DFT results

HSE06-D3(BJ)//r2SCAN+rVV10 gives the etch step (*Si)2(*SiH)SiF + HF(g) → (*Si)2SiF2 + *SiH2 (HF breaking the Si-Si dimer bond; biaxially strained by +2%) on Si(100)-(2×1):H with one H per dimer atom (simulation box with 1.23 nm² in-plane area) (remark: not checked against measurements) an adsorption energy before reaction (negative if bound) of -0.34 eV and a reaction energy (from the separated reactants to the product) of -1.44 eV.